Within DFT (PBE), CaPtAl (Pnma) is found to have a G-modulus of 29 GPa and a tensile modulus of 79 GPa.
HoBi2O4I (P4/mmm) was studied in DFT (PBE), where its G-modulus equals 36 GPa and its tensile modulus equals 92 GPa.
Gd2HfTaN4 (P2/m) was studied in DFT (PBE), where its G-modulus equals 144.5 GPa and its tensile modulus equals 354 GPa.
ScZrS₂ (P6₃/mmc) (no spin) was studied in DFT (r2SCAN), where its G-modulus equals 86 GPa and its tensile modulus equals 211 GPa.
NiPdGe2 (P21/m) was studied in DFT (r2SCAN), where its G-modulus equals 55 GPa and its tensile modulus equals 147 GPa.
EuNb₄S₅ (P6̄m2) was studied in DFT (r2SCAN), where its G-modulus equals 71 GPa and its tensile modulus equals 180 GPa.
Within DFT (r2SCAN), KAlTiO₄ (I4̄) is found to have a G-modulus of 13 GPa and a tensile modulus of 35 GPa.
Within DFT (PBE), Sc₂BC₂ (I4/mmm) is found to have a G-modulus of 72 GPa and a tensile modulus of 183 GPa.